Computed values

HSE06+D3 predicts that Zn(NH3)2I2 [Fmm2] has a theoretical Eg^dir of 4.19 eV and a theoretical density of 3.45 g cm⁻³.